{"compound": "gaseous PFCl2", "system": "name: dichlorofluorophosphine", "method": "G0W0@ωB97X-D3(BJ)//ωB97X-D3(BJ)", "binding energy of occupied level 1 (counted from the highest, with levels of like energy grouped) [eV]": 10.9, "binding energy of occupied level 2 (counted from the highest, with levels of like energy grouped) [eV]": 12.1, "binding energy of occupied level 3 (counted from the highest, with levels of like energy grouped) [eV]": 12.5, "binding energy of occupied level 4 (counted from the highest, with levels of like energy grouped) [eV]": 13.1, "binding energy of occupied level 5 (counted from the highest, with levels of like energy grouped) [eV]": 13.8, "binding energy of occupied level 6 (counted from the highest, with levels of like energy grouped) [eV]": 14.7}
{"compound": "Pd2Al3", "space_group": "P-3m1", "system": "D513 structure, in shear on (0001) along [-12-10], other stresses relaxed", "method": "r²SCAN", "remark": "the indices depend on the axes' setting, which may be turned 180° about c from the usual one", "stiffness of the softest long-wavelength acoustic wave (at 17.5% shear strain) [GPa]": 8.3}
{"compound": "Ti(N(CH3)2)3Cp adsorbed on N/Ti-terminated TiN(100)", "method": "detailed balance with unit sticking on r2SCAN+rVV10//rev-vdW-DF2", "remark": "the same calculation in rev-vdW-DF2 missed its lab check on binding energies", "log10 of the desorption rate constant in s⁻¹ (200 °C)": 4.1, "log10 of the desorption rate constant in s⁻¹ (300 °C)": 7.2, "log10 of the desorption rate constant in s⁻¹ (400 °C)": 9.4}
{"compound": "interstitially incorporated Nb in amorphous Hf₄₁Si₁₁N₄₈", "system": "relaxed from the largest voids, site-averaged", "method": "RPBE on r2SCAN geometries", "remark": "not checked against measurements; a learned potential made the glass", "solution energy (against bulk Nb) [eV]": 0.98}
{"compound": "Ru(0001), with a quarter layer of O in hcp hollows (2×2)", "system": "band of the symmetric N-C stretch of CH3 bonded to N (one mode per cell) at the reacting site after the step SiMe3(NMe2) → SiMe3* + NMe2*, 1.0 nm² cell", "method": "rev-vdW-DF2", "remark": "such values missed their lab check in r2SCAN+rVV10; the product may have lower forms", "harmonic wavenumber [cm-1]": 897}
{"compound": "IrSi", "space_group": "#62", "system": "Cr diffusion via vacancies, Ir-substitutional, in a pair with V_Ir, axes chosen so that c > a > b", "method": "r²SCAN", "remark": "not checked against measurements", "solute-vacancy binding energy (positive if they attract) [eV]": 0.18}
{"compound": "clean (111) facet of bixbyite-structured In₂O₃", "system": "Si atom (bonded to N and 3 C) of intact adsorbed SiMe3(NMe2), at a coverage of 0.56/nm²", "method": "r2SCAN ΔSCF on r2SCAN+rVV10 geometries", "remark": "not checked against measurements", "core-level Si 2p3/2 binding-energy shift (relative to Si bonded to N and 3 C in gaseous SiMe3(NMe2)) [eV]": 0.44, "initial-state part of the Si 2p3/2 shift (relative to Si bonded to N and 3 C in gaseous SiMe3(NMe2)) [eV]": 1.52, "final-state (screening) part of the Si 2p3/2 shift (relative to Si bonded to N and 3 C in gaseous SiMe3(NMe2)) [eV]": -1.08}
{"compound": "c-Si", "system": "(Pt_Si + Zn_Si) complex, charge -1, spin 1/2, about Cs symmetry, nucleus: Si with 1 Pt at 2.32 Å and 3 Si at 2.35 to 2.39 Å, 2.32 Å from the atom with the most spin, mean of 2 alike", "method": "DD-PBE0 on HSE06 geometries", "remark": "sensitive to the k-mesh", "net spin on the atom (in its Voronoi cell) [electrons]": 0.057}
{"compound": "amorphous oxide of In and Ga in the atomic ratio 1:5", "system": "O atom (bonded to 1 In and 2 Ga; 2.77 Å from the defect) at an O vacancy holding one H (charge -1; as H on metal; the missing O was bonded to 3 Ga; nearest metals Ga at 1.8 Å, Ga at 1.8 Å, Ga at 2.6 Å, Ga at 3.4 Å and Ga at 3.5 Å)", "method": "r²SCAN", "remark": "such values missed their lab check; a learned potential made the glass; metals trap two of the electrons, and in HSE06 such forms are almost never as stable as charge +1; includes a lasting rearrangement of the glass", "quadrupole coupling C_Q of ¹⁷O [MHz]": -3.32, "field-gradient asymmetry η": 0.74}
{"compound": "amorphous 1:3:2 indium-gallium-zinc oxide", "system": "O atom (neighbours Zn at 1.98 Å (which has 4 O), Zn at 2.02 Å (5 O), Ga at 2.03 Å (5 O), In at 2.07 Å (4 O)), sample 7, generated by quenching, no defect introduced, smeared by 1 eV, energy axis anchored to the peak position measured for ZnO", "method": "r2SCAN with half a core hole", "remark": "such values missed their lab check; a learned potential made the glass", "onset of the O K-edge absorption (where the cross-section reaches 0.25 Mb) [eV]": 531.98, "centroid of the O K-edge absorption (over 528 to 548 eV) [eV]": 539.17, "peak energy of the O K-edge absorption (1st of 3 peaks) [eV]": 535.0, "peak energy of the O K-edge absorption (2nd of 3 peaks) [eV]": 539.7, "peak energy of the O K-edge absorption (3rd of 3 peaks) [eV]": 543.5}
{"compound": "unsupported 8-cation-layer (101) slab cleaved from ferroelectric o-Hf₀.₅Zr₀.₅O₂ (Pca21)", "system": "c-axis polar, Hf and Zr planes alternating, in-plane biaxial strain of +3%, 1 × (OH⁻ on +P, H⁺ on −P) per 39 Å² cell", "method": "HSE06 on r2SCAN+rVV10 geometries", "remark": "not checked against measurements; includes the effect of the field from its faces' net charge; the bare film is only metastable", "energy change from the bare film (per pair of charges put on the faces, taking up H2O, negative if favorable) [eV]": -2.180}
{"compound": "bulk crystalline CuCl₂", "space_group": "C2/m", "system": "etch reaction CuCl2(s) + SMe2(g) → CuCl2(SMe2)(g)", "method": "rev-vdW-DF2//r2SCAN+rVV10", "remark": "only r2SCAN+rVV10 has a lab check's verdict", "overall reaction energy per atom removed [eV]": 0.39}